## hydroxylated (0001) surface of α-Al₂O₃ with a bridging OH density of 15.3 nm⁻², Al atom (in C4H10AlO4; bonded to 2 O, and to 3 O of the surface) of the adsorbed product of the step O-AlMe(OiPr)* + O3 → O-Al(OiPr)(OOOMe)* (earlier: AlMe2(OiPr) monomer binds at O-H and loses Me as CH4), areal coverage of 0.73 per square nanometer
PBEsol ΔSCF on r²SCAN+rVV10 geometries results
remark: its lab check passed, but had no case like this; the product may have lower forms
Al 2p3/2 core-level shift with respect to the substrate line: 0.36 eV

## clean AlN(101̄0), surface Al atom (bonded to 3 N, and to Cl of the adsorbate; level with the adsorbate-free surface's top heavy atom) beside reacted SiHCl3 (split into Cl2HSi (on Al and N) and Cl (on Al)), areal coverage of 1.08 per square nanometer
HSE06 ΔSCF on r²SCAN+rVV10 geometries results
remark: its lab check passed, but had no case like this; other products may be lower
Al 2p3/2 core-level shift with respect to the substrate line: 1.26 eV